Calculated properties

crystal & system & method & remark & result \\
\hline
amorphous SiO2 with 4.1 F per nm² & tricarbonyl(trimethylenemethane)ruthenium adsorbed, 1.45 nm² cell, gas at 10 Pa & transition-state theory on rev-vdW-DF2//r²SCAN+rVV10 & not checked against measurements; one patch of a glass that a learned potential made; the slab has a lower form & log10 of the equilibrium fractional coverage by the intact molecule, ignoring reactions (250 °C) -8.6 \\
clean (110) surface of molybdenum & (diisopropylamino)silane adsorbed on a full inhibitor layer of butanethiol (bound by BuSH → C4H9S* + ½ H2; 5.9 per nm²), less one molecule per cell,, 1.54 nm² surface unit cell, gas-phase pressure of 10 Pa & transition-state theory on r²SCAN+rVV10 & not checked against measurements; with estimated vibrations & log10 of the equilibrium fractional coverage by the intact molecule, ignoring reactions (250 °C) -10.6 \\
clean (0001) surface of ruthenium & bis(cyclopentadienyl)ruthenium adsorbed on a full inhibitor layer of (dimethylamino)trimethylsilane (bound by SiMe3(NMe2) → SiC5H14N* + ½ H2; 1.9 per nm²), 1.57 nm² surface unit cell, gas-phase pressure of 10 Pa & transition-state theory on optB88-vdW//r²SCAN+rVV10 & not checked against measurements; with estimated vibrations & log10 of the equilibrium fractional coverage by the intact molecule, ignoring reactions (250 °C) -6.8 \\
clean (110) surface of tungsten & pentakis(dimethylamido)tantalum adsorbed on a full inhibitor layer of butanethiol (bound by BuSH → C4H9* + S* + ½ H2; 2.7 per nm²), less one molecule per cell,, 1.48 nm² surface unit cell, gas-phase pressure of 10 Pa & transition-state theory on r²SCAN+rVV10 & not checked against measurements; the inhibitors move aside, over an unknown barrier; with estimated vibrations & log10 of the equilibrium fractional coverage by the intact molecule, ignoring reactions (250 °C) -4.8 \\
bare Pt(111) & HfCl4 adsorbed on a full inhibitor layer of bis(dimethylamino)dimethylsilane (bound by SiMe2(NMe2)2 → SiC6H17N2* + ½ H2; 1.2 per nm²), less one molecule per cell,, 1.67 nm² cell, gas at 10 Pa & transition-state theory on optB88-vdW//r²SCAN+rVV10 & not checked against measurements; a better pose may have been missed; with estimated vibrations & log10 of the equilibrium fractional coverage by the intact molecule, ignoring reactions (250 °C) 0.0 \\
non-crystalline Si$_3$N$_4$ with 4.3 surface NH$_2$ and 4.3 surface NH per square nanometer & (1-ethyl-1,4-cyclohexadiene)(ethylbenzene)ruthenium adsorbed on a full inhibitor layer of acetic acid (bound by AcOH + NH2* → C2H3O2* + NH3; 4.3 per nm²), 1.16 nm² surface unit cell, gas-phase pressure of 10 Pa & transition-state theory on ωB97M-V//r²SCAN+rVV10 & not checked against measurements; crowded by its periodic images; one patch of a glass that a learned potential made; the slab has a lower form; with estimated vibrations & log10 of the equilibrium fractional coverage by the intact molecule, ignoring reactions (250 °C) -5.2 \\
amorphous HfO$_2$ with 6.7×10¹⁴ OH/cm² & (cyclopentadienyl)tris(dimethylamido)hafnium adsorbed on a full inhibitor layer of 2,2,6,6-tetramethyl-3,5-heptanedione (enol) (bound by Hthd + OH* → C11H19O2* + H2O; 1.7 per nm²), 1.19 nm² surface unit cell, gas-phase pressure of 10 Pa & transition-state theory on ωB97M-V//r²SCAN+rVV10 & not checked against measurements; one patch of a glass that a learned potential made; with estimated vibrations & log10 of the equilibrium fractional coverage by the intact molecule, ignoring reactions (250 °C) -7.6 \\
clean TiN (100) facet & MoO2Cl2 adsorbed on a full inhibitor layer of 1,2,4-triazole (bound by triazole → C2H2N3* + ½ H2; 5.6 per nm²), less one molecule per cell,, 1.78 nm² surface unit cell, gas-phase pressure of 10 Pa & transition-state theory on rev-vdW-DF2//r²SCAN+rVV10 & not checked against measurements; with estimated vibrations & log10 of the equilibrium fractional coverage by the intact molecule, ignoring reactions (400 °C) -5.5 \\
amorphous TiO$_2$ with 4.1×10¹⁴ OH/cm² & tetrakis(dimethylamido)hafnium adsorbed on a full inhibitor layer of trimethoxy(propyl)silane (bound by Si(nPr)(OMe)3 + H* → SiC5H13O2* + CH4O; 2.0 per nm²), less one molecule per cell,, 1.46 nm² surface unit cell, gas-phase pressure of 10 Pa & transition-state theory on HSE06-D3(BJ)//r²SCAN+rVV10 & not checked against measurements; one patch of a glass that a learned potential made; with estimated vibrations & log10 of the equilibrium fractional coverage by the intact molecule, ignoring reactions (250 °C) -5.6 \\
Si(100)-2×1:H, with a single H on every dimer atom & GeCl4 adsorbed, 1.18 nm² surface unit cell, gas-phase pressure of 10 Pa & transition-state theory on HSE06-D3(BJ)//r²SCAN+rVV10 & not checked against measurements & log10 of the equilibrium fractional coverage by the intact molecule, ignoring reactions (250 °C) -8.0 \\
bare Cu(111) & tetrakis(dimethylamido)hafnium adsorbed on a full inhibitor layer of 1,3-dimethylimidazol-2-ylidene (bound by IMe → C5H7N2* + ½ H2; 3.4 per nm²), 1.48 nm² cell, gas at 10 Pa & transition-state theory on rev-vdW-DF2//r²SCAN+rVV10 & not checked against measurements; with estimated vibrations & log10 of the equilibrium fractional coverage by the intact molecule, ignoring reactions (250 °C) -10.2 \\
amorphous InGaZnO$_4$ with 6.9×10¹⁴ OH/cm² & HfCl4 adsorbed on a full inhibitor layer of aniline (bound by aniline + OH* → C6H6N* + H2O; 4.3 per nm²), 1.16 nm² surface unit cell, gas-phase pressure of 10 Pa & transition-state theory on rev-vdW-DF2//r²SCAN+rVV10 & not checked against measurements; one patch of a glass that a learned potential made; the slab has a lower form; with estimated vibrations & log10 of the equilibrium fractional coverage by the intact molecule, ignoring reactions (250 °C) -9.2 \\